First-principles data

[PBEsol] Rb5NaC2O6F2 (Pm) (remark: without LO-TO splitting): highest Γ-point phonon frequency = 1418 cm-1
[BEEF-vdW] BaCaPF (P4/nmm) (remark: without LO-TO splitting): highest Γ-point phonon frequency = 298 cm-1
[r2SCAN] YMoSn (P4/nmm) (remark: without LO-TO splitting): highest Γ-point phonon frequency = 226 cm-1
[PET-MAD-S 1.6 (machine-learned potential)] Sr2Mg2Au2Si3Ge (C2) (remark: without LO-TO splitting): highest Γ-point phonon frequency = 395 cm-1